Computed values

[CHGNet 0.3.0 (machine-learned potential)] δ-WN in P-6m2: shear modulus (Hill average) = 72.20 GPa, Young's modulus (Hill average) = 202.3 GPa, elastic constant C11 = 408.6 GPa, elastic constant C12 = 265.1 GPa, elastic constant C13 = 310.2 GPa, elastic constant C33 = 521.3 GPa; vs experimental value: WN (phase not stated): Young's modulus = 390 GPa (single crystal)
[PET-MAD-S 1.6 (machine-learned potential)] AgInTe₂ in I4̄2d: shear modulus (Hill average) = 10.79 GPa, Young's modulus (Hill average) = 29.73 GPa, elastic constant C11 = 47.89 GPa, elastic constant C12 = 37.67 GPa, elastic constant C13 = 36.38 GPa, elastic constant C33 = 47.53 GPa
[MEAM (force field)] MnCoNi6 in Pmm2: shear modulus (Hill average) = 82.92 GPa, Young's modulus (Hill average) = 216.7 GPa, Poisson's ratio (Hill average) = 0.307, longitudinal speed of sound in a polycrystal = 5.862 km/s, transverse speed of sound in a polycrystal = 3.095 km/s, elastic Debye temperature = 460.8 K
[PET-MAD-S 1.6 (machine-learned potential)] Pt5SbPb in P4/mmm: shear modulus (Hill average) = 31.89 GPa, Young's modulus (Hill average) = 89.36 GPa, elastic constant C11 = 190.5 GPa, elastic constant C12 = 147.5 GPa, elastic constant C13 = 125.1 GPa, elastic constant C33 = 183.6 GPa
[SevenNet-0 (machine-learned potential)] Rb₂Cu₃S₄ in Fmmm: shear modulus (Hill average) = 7.46 GPa, Young's modulus (Hill average) = 20.19 GPa, Poisson's ratio (Hill average) = 0.353, longitudinal speed of sound in a polycrystal = 2.954 km/s, transverse speed of sound in a polycrystal = 1.409 km/s, elastic Debye temperature = 163.5 K
[SevenNet-l3i5 (machine-learned potential)] InScO₃ in R32: shear modulus (Hill average) = 64.42 GPa, Young's modulus (Hill average) = 170.8 GPa, elastic constant C11 = 268.0 GPa, elastic constant C12 = 141.1 GPa, elastic constant C13 = 111.9 GPa, elastic constant C33 = 219.3 GPa
[MACE-MPA-0 (machine-learned potential)] Mg2CdZn3Se6 in P3m1: shear modulus (Hill average) = 19.57 GPa, Young's modulus (Hill average) = 51.86 GPa, elastic constant C11 = 76.52 GPa, elastic constant C12 = 38.97 GPa, elastic constant C13 = 30.35 GPa, elastic constant C33 = 91.95 GPa
[PET-OMat-S (machine-learned potential)] Zr₅SiN₈ in I4̄: shear modulus (Hill average) = 31.35 GPa, Young's modulus (Hill average) = 85.94 GPa, elastic constant C11 = 147.7 GPa, elastic constant C12 = 131.7 GPa, elastic constant C13 = 62.53 GPa, elastic constant C33 = 190.4 GPa
[PET-OMat-S (machine-learned potential)] face-centered cubic Sn: shear modulus (Hill average) = 7.53 GPa, Young's modulus (Hill average) = 21.45 GPa, elastic constant C11 = 51.77 GPa, elastic constant C12 = 44.04 GPa, elastic constant C44 = 11.75 GPa; vs experimental value: Sn (I41/amd): shear modulus = 18 GPa (cast); Sn (β, I41/amd): Young's modulus = 49.9 GPa (293 K)
[PET-MAD-S 1.6 (machine-learned potential)] ZrSi₄C₅ in I4̄: shear modulus (Hill average) = 101.3 GPa, Young's modulus (Hill average) = 259.9 GPa, elastic constant C11 = 308.8 GPa, elastic constant C12 = 127.8 GPa, elastic constant C13 = 152.3 GPa, elastic constant C33 = 312.9 GPa
[SevenNet-l3i5 (machine-learned potential)] ordered ZrS₁.₇₅Se₀.₂₅ in R3m: shear modulus (Hill average) = 21.57 GPa, Young's modulus (Hill average) = 54.54 GPa, elastic constant C11 = 67.73 GPa, elastic constant C12 = 23.19 GPa, elastic constant C13 = 21.96 GPa, elastic constant C33 = 77.46 GPa
[MACE-MPA-0 (machine-learned potential)] Hf₃CrN₄ in Pm3̄m: shear modulus (Hill average) = 107.0 GPa, Young's modulus (Hill average) = 280.0 GPa, elastic constant C11 = 418.7 GPa, elastic constant C12 = 155.8 GPa, elastic constant C44 = 93.21 GPa, Poisson's ratio (Hill average) = 0.308
[SevenNet-0 (machine-learned potential)] MgHf2Zr in Pmm2: shear modulus (Hill average) = 15.68 GPa, Young's modulus (Hill average) = 44.20 GPa
[PET-OMat-S (machine-learned potential)] LaBiFe₂O₆ in R3: shear modulus (Hill average) = 62.43 GPa, Young's modulus (Hill average) = 159.6 GPa, elastic constant C11 = 247.1 GPa, elastic constant C12 = 116.2 GPa, elastic constant C13 = 61.88 GPa, elastic constant C33 = 155.8 GPa
[PET-OMat-S (machine-learned potential)] Cs₂PbZnBr₆ in P4/mmm: shear modulus (Hill average) = 8.07 GPa, Young's modulus (Hill average) = 21.25 GPa, elastic constant C11 = 39.04 GPa, elastic constant C12 = 8.20 GPa, elastic constant C13 = 9.86 GPa, elastic constant C33 = 39.92 GPa
[MACE-MPA-0 (machine-learned potential)] GdNiAl₃ in I4mm: shear modulus (Hill average) = 50.05 GPa, Young's modulus (Hill average) = 125.3 GPa, elastic constant C11 = 145.6 GPa, elastic constant C12 = 37.32 GPa, elastic constant C13 = 59.69 GPa, elastic constant C33 = 156.6 GPa